According to r2SCAN+rVV10 and r2SCAN, lithium hydrogen tartrate (space group #4) has a largest longitudinal e of 0.15 C/m², a largest longitudinal d of 8.4 pC/N, a size of hydrostatic d of 2.1 pC/N, a largest longitudinal g of 254 mV m/N, a largest thickness coupling k2 of 1.4 % and a largest shear thickness coupling k2 of 6.0 %.